Computed values

We ran r²SCAN on Sc4SnSiC2 (P-6m2) and found that its real part of the dielectric constant at a wavelength of 633 nm is -1.0 and its imaginary dielectric function ε2(633 nm) is 19.
We ran r²SCAN on the La-Ni-Sn compound La3Ni2Sn2 (Immm) and found that its real part of the dielectric constant at a wavelength of 633 nm is 1.9 and its imaginary dielectric function ε2(633 nm) is 14.
When AgAu3Al2 (C2/m) is calculated with r²SCAN, the real part of the dielectric constant at a wavelength of 633 nm is -13 and the imaginary dielectric function ε2(633 nm) is 21.
When the Sr-Ir-Au compound Sr6IrAu (C2/m) is calculated with r2SCAN+rVV10, the real part of the dielectric constant at a wavelength of 633 nm is -5.6 and the imaginary dielectric function ε2(633 nm) is 9.4.
When In5Sb (indium antimonide) (Amm2) is calculated with r²SCAN, the real part of the dielectric constant at a wavelength of 633 nm is -32 and the imaginary dielectric function ε2(633 nm) is 25.
We ran r²SCAN on the Ni-Zn-Ga compound Ni9Zn2Ga (P4/mmm) and found that its real part of the dielectric constant at a wavelength of 633 nm is -11 and its imaginary dielectric function ε2(633 nm) is 21.
We ran r²SCAN on Y3Mg2Pd2CuAl (Amm2) and found that its real part of the dielectric constant at a wavelength of 633 nm is -5.8 and its imaginary dielectric function ε2(633 nm) is 18.
When the Ba-Mg-Zn compound Ba4Mg3Zn (P4/mmm) is calculated with r²SCAN, the real part of the dielectric constant at a wavelength of 633 nm is -2.1 and the imaginary dielectric function ε2(633 nm) is 13.
When La3Cu7Si4 (lanthanum copper silicide) (C2/m) is calculated with r²SCAN, the real part of the dielectric constant at a wavelength of 633 nm is 2.2 and the imaginary dielectric function ε2(633 nm) is 19.
We ran r²SCAN on the Mg-Ag-In compound Mg3Ag2In (P4/mmm) and found that its real part of the dielectric constant at a wavelength of 633 nm is -31 and its imaginary dielectric function ε2(633 nm) is 17.
When the Sc-Hf-Mo compound ScHfMo4 (F-43m) is calculated with r²SCAN, the real part of the dielectric constant at a wavelength of 633 nm is -2.8 and the imaginary dielectric function ε2(633 nm) is 39.
We ran r²SCAN on Sr2IrSnN (strontium iridium tin nitride) (P4/mmm) and found that its real part of the dielectric constant at a wavelength of 633 nm is -8.7 and its imaginary dielectric function ε2(633 nm) is 4.4.